Simulation summary

According to HSE06 hybrid DFT, Cl on C's site next to interstitial C in 4H-SiC (P63mc) (on the hexagonal site of C, net spin 0 μB at charge +1 and 1 μB at charge 0, in a metastable form at charge +1) (remark: it has rearranged away from the named sites; such values missed their lab check) has a relaxation energy in charge state +1, from the equilibrium geometry of charge state 0 of 0.49 eV, a Huang–Rhys factor in charge state +1, starting from the geometry of charge state 0 of 7.6, a ħω_eff, charge state q = +1, along the +1/0 configuration coordinate of 59 meV, a relaxation energy in charge state 0, from the equilibrium geometry of charge state +1 of 0.47 eV, a Huang–Rhys factor in charge state 0, starting from the geometry of charge state +1 of 7.1 and a ħω_eff, charge state q = 0, along the +1/0 configuration coordinate of 60 meV. At the r2SCAN meta-GGA level, As on O's site in alpha-Al2O3 (R-3c) (net spin 0 μB at charge +1 and 1 μB at charge 0) (remark: a lower electronic state was found; such values missed their lab check) shows a relaxation energy in charge state +1, from the equilibrium geometry of charge state 0 of 1.47 eV and a relaxation energy in charge state 0, from the equilibrium geometry of charge state +1 of 2.47 eV. At the HSE06 hybrid DFT level, C on O's site next to a vacancy of O in alpha-quartz SiO2 (P3221) (net spin 1 μB at charge +3 and 0 μB at charge +2, in a metastable form at charge +2) (remark: one charge is never the lowest (negative U); the pair isn't bound at some charges; an unsure charge correction; such values missed their lab check) shows a relaxation energy in charge state +3, from the equilibrium geometry of charge state +2 of 2.47 eV and a relaxation energy in charge state +2, from the equilibrium geometry of charge state +3 of 2.05 eV. According to DD-r2SCAN, Au replacing Ga in monoclinic gallia (Ga site with 6 O ligands, mean bond length 2.00 Å, net spin moment 1 μB when the charge is -1 and 0 μB when it is -2) (remark: it has rearranged away from the named sites; such values missed their lab check) has a relaxation energy in charge state -1, from the equilibrium geometry of charge state -2 of 1.78 eV and a relaxation energy in charge state -2, from the equilibrium geometry of charge state -1 of 1.98 eV. According to DD-r2SCAN, Al on Zn's site next to a vacancy of Ga in InGaZnO4 (P2/m) (with its cations ordered, net spin 1 μB at charge -1 and 0 μB at charge -2) (remark: one charge is never the lowest (negative U); the same atoms are lower as another defect; such values missed their lab check) has a relaxation energy in charge state -1, from the equilibrium geometry of charge state -2 of 1.17 eV, a Huang–Rhys factor in charge state -1, starting from the geometry of charge state -2 of 40, a ħω_eff, charge state q = -1, along the -1/-2 configuration coordinate of 25 meV, a relaxation energy in charge state -2, from the equilibrium geometry of charge state -1 of 1.38 eV, a Huang–Rhys factor in charge state -2, starting from the geometry of charge state -1 of 37 and a ħω_eff, charge state q = -2, along the -1/-2 configuration coordinate of 34 meV. According to DD-r2SCAN, Al on Si's site next to interstitial C in diamond cubic Si (Fd-3m) (net spin 1 μB at charge 0 and 0 μB at charge -1, in a metastable form at charge 0) (remark: such values missed their lab check) has a relaxation energy in charge state 0, from the equilibrium geometry of charge state -1 of 0.10 eV, a Huang–Rhys factor in charge state 0, starting from the geometry of charge state -1 of 3.1, a ħω_eff, charge state q = 0, along the 0/-1 configuration coordinate of 32 meV, a relaxation energy in charge state -1, from the equilibrium geometry of charge state 0 of 0.10 eV, a Huang–Rhys factor in charge state -1, starting from the geometry of charge state 0 of 3.1 and a ħω_eff, charge state q = -1, along the 0/-1 configuration coordinate of 32 meV. At the HISS level, Fe replacing Y in cubic yttrium(III) oxide (Y site surrounded by 6 O atoms averaging 2.28 Å away, m_tot(q = -1) = 4 μB, m_tot(q = -2) = 3 μB, q = -1 not in its ground-state configuration) (remark: from an extrapolated curve; such values missed their lab check) shows a relaxation energy in charge state -2, from the equilibrium geometry of charge state -1 of 1.47 eV and a Huang–Rhys factor in charge state -2, starting from the geometry of charge state -1 of 47. At the HISS level, the La–vacancy complex (La_Zr–V_O) in ordered Hf0.5Zr0.5O2 (Pc, no. 7) (O position, neighbour shell 1 Hf + 2 Zr averaging 2.11 Å, spin moment 1 μB at q = -2, 0 μB at q = -3) (remark: one charge is never the lowest (negative U); such values missed their lab check) shows a relaxation energy in charge state -2, from the equilibrium geometry of charge state -3 of 0.86 eV, a Huang–Rhys factor in charge state -2, starting from the geometry of charge state -3 of 26, a ħω_eff, charge state q = -2, along the -2/-3 configuration coordinate of 26 meV, a relaxation energy in charge state -3, from the equilibrium geometry of charge state -2 of 0.79 eV, a Huang–Rhys factor in charge state -3, starting from the geometry of charge state -2 of 23 and a ħω_eff, charge state q = -3, along the -2/-3 configuration coordinate of 26 meV.